DFT results

Bi2S2Te (C2/m) was studied in r2SCAN+D3(BJ), where its d_min(S–first shell) equals 2.748 Å and its maximum first-shell S–neighbour separation r_max equals 2.749 Å. Within SCAN+rVV10, LiSi2P3 (Imm2) is found to have a directionally averaged hole effective mass (harmonic mean) of 0.589 mₑ. tetragonal caesium superoxide was studied in DFT-r2SCAN, where its unit cell dimension a equals 4.369 Å, its unit-cell edge length c equals 7.241 Å, its mass per unit volume equals 3.962 g cm⁻³ and its average nearest-neighbor distance equals 1.871 Å. Measurements on CsO2 (I4/mmm) find a = 6.28 Å (C11, face-centred tetragonal cell) and a density of 3.8 g/cm³ (tetragonal, X-ray density, powder X-ray diffraction). Within optB88-vdW, PtGeSe2Te2 (P-1) (remark: doubtful: it includes the strain energy of another functional's geometry) is found to have an alloy formation enthalpy from the P21/m parent compounds PtSeTe and GeSeTe of 12.77 meV/atom.